First-principles data

compound & case & method & remark & result \\
\hline
TiF₃-NHTi(OH)₃ + OH⁻ reaction in water (Ti–N cleavage, cluster model of an oxidized Ti nitride surface) & 3 more waters included explicitly, 1 mol dm⁻³ etchant, proceeds by hydrolysis & LC-ωPBE-D3(BJ)/SMD//B3LYP-D4 & this method missed its lab check; rough, as its top isn't a saddle; the metal has fewer neighbors than in many solids, so may react far more easily than its film; the metal may hold too few waters; ωB97M-V's barriers on metals are below measured ones; forms with a further bridge, which can be much lower, were left out & Gibbs energy barrier at 25 °C (largest rise from the reactants or any minimum reached first) 25.9 kJ/mol; log10 of the Eyring rate per bond in s⁻¹ (25 °C, 1 mol/L of etchant) 8.3 \\
the aqueous cleavage of the Si-N bond of Si(CH3)(OH)2-NHSiH3 (a cluster model of SiCN) by HF2⁻ with NH4⁺ & 3 further explicit waters, etchant at 1 mol/L, its parts already together, an alternative to the lowest path found, associative path & ωB97M-V/C-PCM//B3LYP-D4 & this method missed its lab check; ωB97M-V's Si-N barriers are far below those from measured etch rates & Gibbs energy barrier at 25 °C (largest rise from the reactants or any minimum reached first) 73.6 kJ/mol \\
neutral Mo–O bond hydrolysis in MoO₂(OH)–OMoO₂OH (MoO₃ cluster model) in water & no additional explicit H2O molecules, 1 mol/L etchant, hydrolytic route & ωB97M-V/SMD//B3LYP-D4 & this method missed its lab check; the metal has fewer neighbors than in many solids, so may react far more easily than its film; the metal may hold too few waters; ωB97M-V's barriers on metals are below measured ones; forms with a further bridge, which can be much lower, were left out & Gibbs energy barrier at 25 °C (largest rise from the reactants or any minimum reached first) 32.5 kJ/mol; log10 of the Eyring rate per bond in s⁻¹ (25 °C, in pure water) 7.1 \\
aqueous cleavage of the Zn-O bond of Zn(OH)(H2O)2-OZn(OH)(H2O)2 (a cluster model of an oxide of In, Ga, Zn or Sn, such as IGZO or ITO) by two HF & with 3 extra explicit solvent waters and 1 molar etchant (already assembled), an alternative to the lowest-lying pathway found, new ligand first attaches to the metal center & r2SCAN-D4/SMD//B3LYP-D4 & this method missed its lab check; the metal has fewer neighbors than in many solids, so may react far more easily than its film; the metal may hold too few waters; ωB97M-V's barriers on metals are below measured ones; forms with a further bridge, which can be much lower, were left out & Gibbs energy barrier at 25 °C (largest rise from the reactants or any minimum reached first) 31.7 kJ/mol \\
OH⁻-induced splitting of the Si–N bond of the water-solvated silicon nitride cluster Si(OH)₃-NH₂ & plus 2 explicit H2O, etchant conc. 1 M, proceeding associatively & ωB97M-V/C-PCM//B3LYP-D4 & this method missed its lab check; ωB97M-V's Si-N barriers are far below those from measured etch rates & Gibbs energy barrier at 25 °C (largest rise from the reactants or any minimum reached first) 36.4 kJ/mol; log10 of the Eyring rate per bond in s⁻¹ (25 °C, 1 mol/L of etchant) 6.4 \\
aqueous cleavage of the Si-O bond of Si(C(CH3)3)(CH3)2-OSiH3 (a cluster model of a silylated oxide or low-k film) by OH⁻ & plus 3 explicit H2O, etchant conc. 1 M, proceeding associatively & PBE0-D3(BJ)/SMD//B3LYP-D4 & this method missed its lab check & Gibbs energy barrier at 25 °C (largest rise from the reactants or any minimum reached first) 99.0 kJ/mol; log10 of the Eyring rate per bond in s⁻¹ (25 °C, 1 mol/L of etchant) -4.6 \\
the aqueous cleavage of the Si-Si bond of SiH(OSiH3)2-SiH3 (a cluster model of silicon's native oxide) by OH⁻ & 3 further explicit waters, etchant at 1 mol/L, associative path & ωB97M-V/C-PCM//B3LYP-D4 & this method missed its lab check & Gibbs energy barrier at 25 °C (largest rise from the reactants or any minimum reached first) 34.1 kJ/mol; log10 of the Eyring rate per bond in s⁻¹ (25 °C, 1 mol/L of etchant) 6.8 \\
aqueous oxidation of the Si-Si bond of Si(OH)3-Si(OH)3 (a cluster model of silicon) by peracetic acid & microsolvated by 3 additional H2O, c(etchant) = 1 mol/L, oxidation in multiple steps & PBE0-D3(BJ)/SMD//B3LYP-D4 & this method missed its lab check & Gibbs energy barrier at 25 °C (largest rise from the reactants or any minimum reached first) 81.9 kJ/mol; log10 of the Eyring rate per bond in s⁻¹ (25 °C, 1 mol/L of etchant) -1.5 \\
the aqueous cleavage of the Si-As bond of SiH2(OH)-AsH2 (a cluster model of arsenic-doped silicon) by NH2O⁻ & 3 further explicit waters, etchant at 1 mol/L, associative path & ωB97M-V/C-PCM//B3LYP-D4 & this method missed its lab check & Gibbs energy barrier at 25 °C (largest rise from the reactants or any minimum reached first) 39.1 kJ/mol; log10 of the Eyring rate per bond in s⁻¹ (25 °C, 1 mol/L of etchant) 5.9 \\
silicon–hydrogen bond cleavage by the HF₂⁻ ion in water for silicon modeled as a Si(SiH₃)₃-H cluster & plus 6 explicit H2O, etchant conc. 1 M, proceeding associatively & r2SCAN-D4/SMD//B3LYP-D4 & this method missed its lab check & Gibbs energy barrier at 25 °C (largest rise from the reactants or any minimum reached first) 94.6 kJ/mol; log10 of the Eyring rate per bond in s⁻¹ (25 °C, 1 mol/L of etchant) -3.8 \\
silicon nitride wet-etch step in which aqueous H₃O⁺ breaks the Si-N bond of the model cluster SiF₃-N(SiH₃)₂ by acid hydrolysis & plus 4 explicit H2O, etchant conc. 1 M, proceeding associatively & ωB97M-V/C-PCM//B3LYP-D4 & this method missed its lab check; probably too high, as the hydronium must stay beside the bond; ωB97M-V's Si-N barriers are far below those from measured etch rates & Gibbs energy barrier at 25 °C (largest rise from the reactants or any minimum reached first) 63.1 kJ/mol; log10 of the Eyring rate per bond in s⁻¹ (25 °C, 1 mol/L of etchant) 1.7 \\
the aqueous oxidation of the Zn-S bond of Zn(OH)(H2O)2-SH (a cluster model of ZnS) by H2O2 & 3 further explicit waters, etchant at 1 mol/L, an alternative to the lowest path found, multistep oxidation & ωB97M-V/SMD//B3LYP-D4 & this method missed its lab check; probably too high, as this functional overestimates saddles with a long O-O bond; the metal has fewer neighbors than in many solids, so may react far more easily than its film; the metal may hold too few waters; ωB97M-V's barriers on metals are below measured ones & Gibbs energy barrier at 25 °C (largest rise from the reactants or any minimum reached first) 128.7 kJ/mol \\
Si-Si oxidation by ClO⁻(aq) at SiF₂-Si (edge of H-passivated Si10 cage, Si(100) cluster model) & 3 additional explicit water molecules, 1 M etchant, stepwise oxidation, alternative to the lowest pathway found & ωB97M-V/SMD//B3LYP-D4 & this method missed its lab check; rough, as a constrained structure stands in for a saddle; only the oxidant's O transfer was searched, and its Cl transfer may be much faster & Gibbs energy barrier at 25 °C (largest rise from the reactants or any minimum reached first) 39.7 kJ/mol \\
hydrolytic Si–N scission mediated by aqueous H₃PO₄ in a Si(NH₂)F₂-N(SiH₃)₂ cluster representing silicon nitride & 1 M etchant, 3 more waters treated explicitly, associative channel, distinct from the lowest-lying path found & LC-ωPBE-D3(BJ)/SMD//B3LYP-D4 & this method missed its lab check; ωB97M-V's Si-N barriers are far below those from measured etch rates & Gibbs energy barrier at 25 °C (largest rise from the reactants or any minimum reached first) 53.1 kJ/mol \\
aqueous-phase scission of the Si-C linkage by F⁻ in the Si(OH)₃-CH₃ cluster representing a low-κ organosilicate dielectric & plus 6 explicit H2O, etchant conc. 1 M, proceeding associatively & LC-ωPBE-D3(BJ)/SMD//B3LYP-D4 & this method missed its lab check & Gibbs energy barrier at 25 °C (largest rise from the reactants or any minimum reached first) 164.1 kJ/mol; log10 of the Eyring rate per bond in s⁻¹ (25 °C, 1 mol/L of etchant) -16.0 \\
the aqueous cleavage of the Zr-N bond of Zr(OH)3-NHZr(OH)3 (a cluster model of the oxidised surface of a nitride of Zr) by HF & 3 further explicit waters, etchant at 1 mol/L, a path on which the metal first binds the new group & ωB97M-V/SMD//B3LYP-D4 & this method missed its lab check; the metal has fewer neighbors than in many solids, so may react far more easily than its film; the metal may hold too few waters; ωB97M-V's barriers on metals are below measured ones; forms with a further bridge, which can be much lower, were left out & Gibbs energy barrier at 25 °C (largest rise from the reactants or any minimum reached first) 56.1 kJ/mol; log10 of the Eyring rate per bond in s⁻¹ (25 °C, 1 mol/L of etchant) 3.0 \\
Si-O scission by HF(aq) + H₃O⁺(aq) in SiF₃-OZr(OH)₃ (Zr silicate cluster) & 3 extra explicit H2O, [preassociated etchant] = 1 M, associative mechanism & ωB97M-V/C-PCM//B3LYP-D4 & this method missed its lab check; the metal has fewer neighbors than in many solids, so may react far more easily than its film; the metal may hold too few waters; forms with a further bridge, which can be much lower, were left out & Gibbs energy barrier at 25 °C (largest rise from the reactants or any minimum reached first) 35.9 kJ/mol; log10 of the Eyring rate per bond in s⁻¹ (25 °C, 1 mol/L of preassociated etchant) 6.5 \\
Si-C bond rupture in the Si(OH)₃-C₂H₅ model cluster by HF₂⁻(aq), representing a pristine or plasma-processed low-k film & 3 additional explicit waters, 1 M etchant, alternative (not the lowest) path, dissociative mechanism & ωB97M-V/SMD//B3LYP-D4 & this method missed its lab check; rough, as a constrained structure stands in for a saddle & Gibbs energy barrier at 25 °C (largest rise from the reactants or any minimum reached first) 185.6 kJ/mol \\
aqueous Ge-Si scission with HF as the etching species (GeH₂(SiH₃)-SiH₃ cluster for SiGe) & 6 additional explicit water molecules, 1 M etchant, direct pathway without adduct formation & r2SCAN-D4/SMD//B3LYP-D4 & this method missed its lab check; ωB97M-V's barriers for Ge and SiGe are far above those from measured etch rates & Gibbs energy barrier at 25 °C (largest rise from the reactants or any minimum reached first) 165.3 kJ/mol; log10 of the Eyring rate per bond in s⁻¹ (25 °C, 1 mol/L of etchant) -16.2 \\
hydrolytic scission of the Si–N linkage of Si(OSiH₃)₂(NH₂)-NHSiH₃, a molecular model of silicon oxynitride, facilitated by NH₃ in aqueous medium & 1 M etchant, 3 more waters treated explicitly, associative channel, distinct from the lowest-lying path found & ωB97M-V/C-PCM//B3LYP-D4 & this method missed its lab check; ωB97M-V's Si-N barriers are far below those from measured etch rates & Gibbs energy barrier at 25 °C (largest rise from the reactants or any minimum reached first) 63.0 kJ/mol \\
aqueous-phase reaction of H2O with SiH(SiH₃)₂-SiH₃ (Si cluster model) that breaks the Si-Si bond & 1 M etchant, no further explicit water, direct path not via an adduct & ωB97M-V/C-PCM//B3LYP-D4 & this method missed its lab check & Gibbs energy barrier at 25 °C (largest rise from the reactants or any minimum reached first) 183.6 kJ/mol; log10 of the Eyring rate per bond in s⁻¹ (25 °C, in pure water) -19.4 \\
acidic Si–O hydrolysis (cluster: Si(CH₃)(OH)₂-OSiH₃, model for: low-k SiCOH, etchant: aq. H₃O⁺) & plus 2 explicit H2O, etchant conc. 1 M, proceeding associatively & DLPNO-CCSD(T)/CBS//B3LYP-D4 plus ωB97M-V/SMD solvation & this method missed its lab check; probably too high, as the hydronium must stay beside the bond & Gibbs energy barrier at 25 °C (largest rise from the reactants or any minimum reached first) 92.3 kJ/mol; log10 of the Eyring rate per bond in s⁻¹ (25 °C, 1 mol/L of etchant) -3.4 \\
aqueous-phase reaction of H₂O₂ with the tin silicate model cluster SnF₃–OSi(OH)₃ that breaks the Sn–O bond but preserves the O–O bond & 1 M etchant, 3 more waters treated explicitly, bond from the metal to the incoming group forms first & LC-ωPBE-D3(BJ)/SMD//B3LYP-D4 & this method missed its lab check; the metal has fewer neighbors than in many solids, so may react far more easily than its film; the metal may hold too few waters; ωB97M-V's barriers on metals are below measured ones; forms with a further bridge, which can be much lower, were left out & Gibbs energy barrier at 25 °C (largest rise from the reactants or any minimum reached first) 70.9 kJ/mol; log10 of the Eyring rate per bond in s⁻¹ (25 °C, 1 mol/L of etchant) 0.4 \\
aqueous cleavage of the Ge-Ge bond of Ge(OGeH3)2(GeH3)-GeH3 (a cluster model of germanium under its native oxide) by HF & plus 3 explicit H2O, etchant conc. 1 M, proceeding associatively & ωB97M-V/C-PCM//B3LYP-D4 & this method missed its lab check; rough, as its top isn't a saddle; ωB97M-V's barriers for Ge and SiGe are far above those from measured etch rates & Gibbs energy barrier at 25 °C (largest rise from the reactants or any minimum reached first) 147.0 kJ/mol; log10 of the Eyring rate per bond in s⁻¹ (25 °C, 1 mol/L of etchant) -13.0 \\